Simulation summary

1. Sr2FeTiO6 (P4/mmm): r2SCAN+U volume 11.7 Å³/atom
2. KSr2YPtZn3 (P3m1): r2SCAN+rVV10 mean surface energy of the equilibrium shape 0.45 J/m², share of the equilibrium shape on its main form of face 59 %, flatness of the equilibrium shape 3, elongation of the equilibrium shape 1, sphericity of the equilibrium shape 0.76, formation energy of a 5 nm particle -0.301 eV per atom
3. Al2BiSb (I-42d): HSE06 calculated least direct gap 1.27 eV, calculated band gap with spin-orbit coupling 0.85 eV
4. ordered Ba0.75Sr2.25BiBr3 (Pmmm), H in an interstitial position (H(i)): the study of a defect (r2SCAN, against HSE06's band edges, with one trapped carrier's self-interaction removed) defect's formation energy in mid-gap, under the growth that favours it 1.05 eV
5. Mg2Ti18Al4C15 (C2/m), (001) surface, slab: large: RPBE adsorption energy of H by RPBE -0.50 eV, adsorption energy of N by RPBE -1.03 eV, adsorption energy of H less that of N by RPBE 0.53 eV
6. Mg2OS (Pmmn): r2SCAN formation energy -2.26 eV/atom
7. CsY2AuO4 (P-3m1): HSE06 calculated least direct gap 3.06 eV, calculated band gap with spin-orbit coupling 2.82 eV
8. TiMnSi2 (Pbam), (100) facet: r2SCAN work function 3.97 eV